DFT results

HfNiSi (Pnma, No. 62) was studied in r2SCAN + spin-orbit coupling (remark: The undoped crystal's own electrons and holes change the coefficient by 10 μV/K or more up to 10²⁰ per cm³ at 300 K, up to 10²¹ at 600 K and up to 10²¹ at 900 K, and the second set's often at heavier doping and lower temperature too. Those values, of which some even have their sign reversed, hang on the overlap, and on giving electrons and holes the same relaxation time. HSE06 gives these bands no gap), where its undoped Seebeck coefficient (a, 300 K) equals 10 μV/K, its undoped Seebeck coefficient (a, 600 K) equals 6 μV/K, its undoped Seebeck coefficient (a, 900 K) equals -15 μV/K, its undoped Seebeck coefficient (b, 300 K) equals -44 μV/K, its undoped Seebeck coefficient (b, 600 K) equals -33 μV/K and its undoped Seebeck coefficient (b, 900 K) equals -25 μV/K. Cu<sub>3</sub>NbSeS<sub>3</sub> (R3m, No. 160) was studied in r2SCAN + spin-orbit coupling, where its undoped Seebeck coefficient (a, 900 K) equals 121 μV/K and its undoped Seebeck coefficient (c, 900 K) equals 19 μV/K.